Formula	Symmetry	Case	Method	Result
CsSnSbBr6	P312	(11-20) surface, 3.7 Å film	HSE06	ionization potential 6.44 eV
Pt2B	P63/mmc	lead at the platinum position, substitution level 1/16	r²SCAN	DOS within ~0.4 eV of EF 0.380 states/eV per atom